DFT results

Compound	Symmetry	Theory	Remark	ΔE$_{mix}$ vs. I41/amd HfGeO$_4$ and I41/amd HfSnO$_4$ [meV per atom]
Hf2SnGeO8	I-4m2	rSCAN	doubtful: it includes the strain energy of another functional's geometry	11.38